We ran time-dependent r²SCAN on tetragonal MnCrGeO6 [#102] and found that its energy of the dominant peak in the electron energy-loss spectrum from time-dependent DFT is 27.7 eV.